Task: estimate the hybrid DFT (HSE06) result for ZnCu2O4 (No. 227).
Answer: theoretical least direct gap 2.19 eV, density 6.04 g/cm³ and energy above competing phases 125 meV/atom

Task: estimate the r²SCAN+rVV10 result for millerite (NiS) (remark: the magnetic order is undecided).
Answer: largest atomic moment 0.29 μB, magnetisation 0.00 T, size of the spin polarisation at Fermi level 0.00 % and lead of parallel spins over the best other order -1 meV per magnetic atom
When NiS (nickel arsenide structure, P63/mmc) is measured, the ordered moment is 1.7 μB (for Ni, low-temperature antiferromagnetic phase).

Task: estimate the DFT (r2SCAN) result for Ti2Pb (P63/mmc).
Answer: net moment 0.00 μB/atom

Q: What does DFT (r2SCAN) give for K4BN2Cl (Pmm2)?
A: The energy of formation is -0.96 eV/atom.

Q: What does r²SCAN+rVV10 give for a (20-21)-oriented Rh6MnMo surface (No. 187)?
A: The surface energy is 2.84 J/m2.

Task: estimate the DFT (r2SCAN) result for AgZrO3 (P21).
Answer: energy of formation -2.27 eV/atom

Q: What does DFT (r2SCAN) give for MgTb2S4 (No. 36)?
A: The energy of formation is -2.18 eV/atom.

Q: What does r²SCAN+rVV10 give for alpha-BeSO4?
A: The density is 2.58 g/cm³, the energy above competing phases is -174 meV/atom and the cohesive energy is 5.08 eV/atom.
Measurements on it find a density of 2.5 g/cm³ (tetragonal, 298 K).